Calculated properties

Crystal & Symmetry & Case & Theory & Remark & Result & expt. \\
\hline
W5Fe & P4/mmm & - & DFT (PBEsol) & - & transverse speed of sound in a polycrystal 2.675 km/s; elastic Debye temperature 361.8 K & - \\
LaZn3 & Pmmn & - & r2SCAN meta-GGA & - & computed band gap 0.0 eV & - \\
R-Nb$_2$O$_5$ & C2/m, #12 & - & HISS & - & computed band gap 4.6 eV & Nb2O5 (phase not stated): band gap 3.48 eV \\
In2Al3N5 & R3m & +1% biaxial strain in the (0001) plane & DFT (PBEsol) & - & lowest optical phonon at the zone centre (negative if imaginary) 61.99 cm⁻¹ & - \\
ZrAuAl & P-6m2, #187 & - & DFT (PBEsol) & - & energy of formation -0.7 eV per atom & - \\
ordered Sn$_{1.5}$Si$_{1.5}$Pb & Amm2, #38 & pressure: 3 GPa & r2SCAN meta-GGA & without LO-TO splitting & top optical phonon 417 cm⁻¹ & - \\
PbZn$_3$Se$_2$Te$_2$ & Cm, #8 & - & HSE06 hybrid DFT & without LO-TO splitting & top optical phonon 213 cm⁻¹ & - \\
ordered CsK$_{1.5}$Na$_{0.5}$H$_2$Cl & C2, #5 & - & r2SCAN+D4 & - & mean electron mass 0.61 electron masses & - \\
Pb$_3$GeS$_3$Se & R3m, #160 & - & HSE06 hybrid DFT & - & computed band gap 0.8 eV & - \\
Mg$_3$Sc$_2$Os & P4/mmm, #123 & - & SevenNet-0 (machine-learned potential) & without LO-TO splitting & top optical phonon 243 cm⁻¹ & - \\
SrHfO$_3$ & Cmcm, #63 & +3% (001) biaxial strain & HSE06 hybrid DFT & - & computed band gap 4.5 eV & unstrained SrHfO3 (cubic perovskite, Pm-3m): band gap 6.1 eV \\
Y2ZnNi3 & R-3m & - & TM & - & energy of formation -0.3 eV per atom & - \\
Tl$_2$Te & C2/m, #12 & constrained to the In$_2$Te lattice & HLE17 & - & density of states within about 0.2 eV of the Fermi level 0.134 states/eV per atom & - \\
HgGa$_4$Sb$_4$Te & R3m, #160 & -2% strain applied along the [11-20] axis & HSE06 hybrid DFT & - & volume 30 Å³ per atom & - \\
MnGaP$_2$O$_8$ & C2, #5 & - & PBEsol+DMFT & - & largest lasting moment of a d shell in the paramagnet 3.893 μB; largest instantaneous moment of a d shell 3.966 μB & - \\
BiCrO$_3$ & R3c, #161 & - & vdW-DF-cx & doubtful: it includes the strain energy of another functional's geometry & energy of formation -1.7 eV per atom & - \\